Calculated properties

According to DFT-r2SCAN, the (010) surface of MgZn$_7$O$_8$ (magnesium zinc oxide) in Cm has a specific surface energy of 1.68 J m-2. According to DFT-r2SCAN, the Ta-Ga compound TaGa$_3$ in I4/mmm has an enthalpy of formation of -0.20 eV per atom. At the DFT-r2SCAN level, the (10$\bar{2}$) surface of LaAs$_2$ (lanthanum arsenide) in P2$_1$/c shows an ionisation energy of 4.41 eV. According to DFT-HSE06, CdGa$_4$As$_4$S in R3m has a computed E$_g$ of 1.24 eV. At the an independent-particle absorption spectrum (r2SCAN+rVV10, shifted to G0W0's gap) level, ZnSe (zinc selenide) shows a computed absorption onset relative to the band gap of 0.02 eV. At the AMSET without the carriers' screening of phonons (r2SCAN's bands fitted to HSE06's, with spin-orbit coupling) level, Mg2SnGeP4 in I-4 shows a S (AMSET, n$_e$ = 10¹⁹ cm⁻³, T = 900 K) of -485 uV/K, a Fröhlich scattering rate for electrons in the pristine material at 900 K of 100.4 per ps, a relative contribution of polar optical phonons to electron scattering in the pure crystal at 900 K of 86 % and an n-type electrical conductivity from AMSET at a carrier density of 10¹⁹ cm⁻³ and T = 900 K of 31 S/cm. At the time-dependent r2SCAN level, the Tb-Nb-Ru compound TbNbRu$_2$ in Fm$\bar{3}$m shows a main peak position of the TDDFT energy-loss function of 20.8 eV. According to DFT-r2SCAN, Cu$_3$SiS$_4$ in I$\bar{4}$2m has a bulk modulus K of 90 GPa. According to the bands' velocities (r2SCAN, with PBEsol's spin-orbit correction), HfCuGe2 in P4/nmm has a ħω_p (r2SCAN, incl. any SOC correction) of 4.82 eV. According to DFT-r2SCAN, Ti3Co3Ga in Cmcm has an intrinsic coherence length ξ$_0$ from r²SCAN of 344 nm, a London magnetic penetration depth of the defect-free crystal of 78 nm, an electron–phonon coupling constant times mean square phonon energy in r2SCAN of 205 meV² and an ω$_{log}$ (r2SCAN) of 16.9 meV. At the isotropic Eliashberg theory in r2SCAN level, Sc2RhIn in P4/mmm shows an isotropic Eliashberg T$_c$ (r2SCAN, SOC-corrected where applicable) of 1.9 K. According to DFT-r2SCAN, Gd$_6$WO$_{12}$ (gadolinium tungsten oxide) in R$\bar{3}$ has a MFP below which phonons contribute 50% of κ$_{lat}$ at 300 K (r²SCAN, BTE) of 46.7 nm and a four-phonon (4ph) share of scattering among the phonons responsible for heat transport at 300 K from the Peierls–Boltzmann equation in r2SCAN of 7.7 %. At the G0W0 from r2SCAN (with r2SCAN's spin-orbit coupling added) level, zinc-blende GaAs in F-43m shows a computed lowest direct G₀W₀ quasiparticle gap including SOC of 1.47 eV and a computed G₀W₀+SOC gap difference E$_g$(direct) − E$_g$(fundamental) of 0.00 eV. At the Eliashberg theory (on r2SCAN's linear response, with PBEsol's spin-orbit correction) level, Ni$_4$Sb$_3$Te$_5$ in R3 shows an electronic heat capacity coefficient calculated with r2SCAN, after any correction for spin-orbit interaction of 19.51 mJ/(mol K²), an anisotropic Migdal–Eliashberg critical temperature T$_c$ (r²SCAN, SOC-corrected where applicable) of 0.4 K, an electron-phonon coupling constant λ of 0.38, an isotropic Migdal–Eliashberg critical temperature of 0.2 K, an intrinsic London penetration depth from r²SCAN, with any correction for spin-orbit coupling of 69 nm and a coherence length ξ of the defect-free superconductor from r2SCAN, with any correction for spin-orbit interaction of 2533 nm. At the r2SCANh level, Al$_5$As$_3$Se$_3$ in Pmm2 shows an enthalpy of formation of -0.83 eV per atom. At the strained cells' levels (r2SCAN, without spin-orbit coupling) level, chalcopyrite ZnGeP$_2$ (temperature: 300, bands: hse06, carriers: holes, doping: 19) shows a valence-band deformation potential of 1.9 eV.